Computed values

CCSD(T)//ωB97X-D3(BJ) gives the gas-phase dissociative ionization e⁻ + NHSiMe3 → (CH3)3SiN + H⁺ + 2 e⁻ (parent molecule: trimethylsilylaminyl radical) (remark: not checked against measurements) a thermodynamic threshold (T = 0 K) of 17.68 eV.
PBE0-D3(BJ)//ωB97X-D3(BJ) predicts that the gas-phase dissociative ionization e⁻ + Ge(OMe) → Ge⁺ + OCH3 + 2 e⁻ (remark: not checked against measurements) has a thermodynamic threshold (T = 0 K) of 11.37 eV.
PBE0-D3(BJ)//ωB97X-D3(BJ) gives the gas-phase electron-impact dissociative ionization e + Si(SiH3)2 → Si(SiH3)⁺ + SiH3 + 2e (remark: not checked against measurements) a thermodynamic threshold (T = 0 K) of 10.42 eV.
CCSD(T)//ωB97X-D3(BJ) gives the gas-phase dissociative ionization e⁻ + AuMe(CNMe) → AuMe + CNMe⁺ + 2 e⁻ (CNMe: methyl isocyanide) (remark: not checked against measurements) a thermodynamic threshold (T = 0 K) of 13.04 eV.